Simulation summary

DFT-r2SCAN run on CaSnO3 (space group Pnma, #62), substitutional Na impurity at the Ca site, 1 in 8 finished: substitution energy = 5.44 eV
DFT-r2SCAN run on RhPO5 (space group C2/c, #15) finished: lattice parameter a = 6.506 Å, length of lattice vector b = 8.073 Å, c-axis lattice parameter = 6.958 Å
DFT-PBEsol run on Na2LiCoH6 (space group Fm-3m, #225), (110) facet, 7.4 Å film finished: surface energy γ = 0.65 J m⁻²
PBEsol+DMFT run on L12 Ni3Fe (space group Pm-3m, #221), substitutional Hf impurity at the Ni site, 1 in 24 finished: largest paramagnetic-state d-shell local moment at long times = 2.480 μ_B, highest instantaneous on-site magnetic moment of the d electrons = 2.713 μ_B
PBEsol+DMFT run on YRuZn2 (space group I4/mmm) finished: largest paramagnetic-state d-shell local moment at long times = 0.086 μ_B, highest instantaneous on-site magnetic moment of the d electrons = 1.417 μ_B, mass enhancement m*/m = 1.109
SG4 run on Nb5Pt4Cu (space group P4/mmm), (110) surface, 5.9 Å film (remark: doubtful) finished: DOS near E_F (about ±0.2 eV) = 0.929 states/eV per atom
r2SCAN+SOC run on Ta3NbAs4Se4 (space group C2, #5) finished: formation enthalpy = -0.63 eV atom⁻¹
DFT-HSE06 run on SrPdTe (space group P-6m2), (11-20) surface, 9.2 Å film finished: calculated minimum vertical band gap = 1.287 eV